Simulation summary

[DFT (r2SCAN)] orthorhombic Cu2NiCo (Pmm2, orthorhombic), uniaxial strain ∥ [001]: +1.5%: theoretical band-gap energy = 0.0 eV
[DFT (PBE)] rhombohedral ordered In0.5Ga0.5AlO3 (R3, rhombohedral), (0001)-plane biaxial strain: -3.6%: theoretical band-gap energy = 3.4 eV
[GW (G₀W₀@PBE)] tetragonal TiO2 (P42/nmc, tetragonal): theoretical band-gap energy = 3.8 eV [experiment: TiO2 (TiO2(B)): band gap = 3.0 eV (n-type)]
[DFT (LDA)] In2Ga3As5 (I-4m2), +2.25% uniaxial strain along [110]: theoretical band-gap energy = 0.0 eV [experiment: Ga0.6In0.4As (alloy, F-43m): band gap = 0.9 eV (polycrystal, direct, n-type, extrapolated to 0 K, optical absorption)]